{"formula": "Fe9O10", "sg": "P-1", "case": "face: (2 -2 1)", "xc": "r²SCAN+U", "oxygen evolution overpotential η [V]": 0.79, "ΔG(OH* → O*) [eV]": 2.02, "Gibbs free energy of OH adsorption [eV]": 0.49}
{"formula": "olivine lithium cobalt phosphate", "case": "face: (0 1 0)", "xc": "r²SCAN+U", "oxygen evolution overpotential η [V]": 0.90, "ΔG(OH* → O*) [eV]": 2.13, "Gibbs free energy of OH adsorption [eV]": 1.49}
{"formula": "alpha-manganese molybdate", "xc": "r²SCAN+U", "oxygen evolution overpotential η [V]": 0.87, "ΔG(OH* → O*) [eV]": 2.10, "Gibbs free energy of OH adsorption [eV]": 1.38}
{"formula": "Zn3Mn9O16", "sg": "P-4m2", "case": "face: (0 0 1)", "xc": "r²SCAN+U", "oxygen evolution overpotential η [V]": 0.75, "ΔG(OH* → O*) [eV]": 1.98, "Gibbs free energy of OH adsorption [eV]": 1.25}
{"formula": "CrO7SbTb2", "sg": "Imma", "case": "face: (1 0 1)", "xc": "r²SCAN+U", "oxygen evolution overpotential η [V]": 0.35, "ΔG(OH* → O*) [eV]": 1.58, "Gibbs free energy of OH adsorption [eV]": 1.23}
{"formula": "O'3-NaNiO2", "sg": "C2/m", "xc": "r²SCAN+U", "oxygen evolution overpotential η [V]": 0.89, "ΔG(OH* → O*) [eV]": 2.12, "Gibbs free energy of OH adsorption [eV]": 1.72}
{"formula": "ordered Hf0.5Ti0.5O2", "sg": "P-1", "xc": "r2SCAN", "oxygen evolution overpotential η [V]": 1.11, "ΔG(OH* → O*) [eV]": 2.34, "Gibbs free energy of OH adsorption [eV]": 2.13}
{"formula": "V4O7", "sg": "P-1", "case": "face: (0 1 1)", "xc": "r²SCAN+U", "oxygen evolution overpotential η [V]": 1.37, "ΔG(OH* → O*) [eV]": 0.29, "Gibbs free energy of OH adsorption [eV]": 0.07}
{"formula": "Sr2InOsO6", "sg": "P21/c", "case": "face: (0 0 1)", "xc": "r2SCAN", "oxygen evolution overpotential η [V]": 1.51, "ΔG(OH* → O*) [eV]": 0.54, "Gibbs free energy of OH adsorption [eV]": -0.22}
{"formula": "ordered inverse spinel manganese orthotitanate", "case": "face: (1 1 0)", "xc": "r²SCAN+U", "oxygen evolution overpotential η [V]": 0.87, "ΔG(OH* → O*) [eV]": 2.10, "Gibbs free energy of OH adsorption [eV]": 0.55}